DFT results

With GGA-PBEsol, we obtain for the AgCuGa4 (101) surface in P4/mmm, No. 123 (6.8 Å thick layer) (remark: doubtful: the cells may differ in a second way, such as a distortion that only some of them made, so their differences needn't come from the stated change) a surface energy of 0.9 J/m^2.
Calculations on the Pt4Pd3Sb (100) surface in I4/mmm, No. 139 (9.9 Å thick layer) with r²SCAN yield a surface energy of 1.6 J/m^2.
Calculations on the (010) surface of ScHfGe4 in Amm2 (3.8 Å film) with r²SCAN yield a surface energy of 1.4 J/m^2.
With HSE, we obtain for the (001) surface of In2BiTe in Cmcm (12.3 Å film) (remark: doubtful: it includes the strain energy of another functional's geometry) a surface energy of 0.1 J/m^2.
Calculations on the TiTaW2 (010) surface in Imm2, No. 44 (9.0 Å thick layer) with PET-OMat-S (machine-learned potential) yield a surface energy of 2.5 J/m^2.
With HSEsol, we obtain for the AlSiP3 (100) surface in Pnma, No. 62 (8.8 Å thick layer) (remark: doubtful: it includes the strain energy of another functional's geometry) a surface energy of 0.9 J/m^2.
With r²SCAN, we obtain for the La3ScO6 (010) surface in Amm2, No. 38 (18.7 Å thick layer) a surface energy of 1.5 J/m^2.
Calculations on the (110) surface of WTiO4 in I41md (11.9 Å film) with HSE (remark: doubtful: it includes the strain energy of another functional's geometry) yield a surface energy of 0.6 J/m^2.
Calculations on the Ti3FeRh2 (110) surface in P4/mmm, No. 123 (6.2 Å thick layer) with rMS-RPBEl (remark: doubtful: it includes the strain energy of another functional's geometry) yield a surface energy of 2.2 J/m^2.
Calculations on the Sr2SbBr (101) surface in I4_1/amd, No. 141 (17.5 Å thick layer) with HSE yield a surface energy of 0.4 J/m^2.
With GGA-PBEsol, we obtain for the AgIn (100) surface in P2_1/m, No. 11 (13.0 Å thick layer) a surface energy of 0.6 J/m^2.
Calculations on the Ta6CrRu (100) surface in I4/mmm, No. 139 (8.9 Å thick layer) with MACE-MPA-0 (machine-learned potential) yield a surface energy of 2.4 J/m^2.
With HSE, we obtain for the LiO (11-20) surface in P-6m2, No. 187 (9.3 Å thick layer) a surface energy of 0.9 J/m^2.
With MACE-MPA-0 (machine-learned potential), we obtain for the TiAuCuIn (110) surface in F-43m, No. 216 (6.8 Å thick layer) a surface energy of 1.0 J/m^2.
With GGA-PBEsol, we obtain for the (10-10) surface of Mg3Pd2Ag3 in P-62m (18.8 Å film) a surface energy of 1.4 J/m^2.
With r²SCAN, we obtain for the La3AuGa2 (110) surface in P4/mmm, No. 123 (5.3 Å thick layer) a surface energy of 0.8 J/m^2.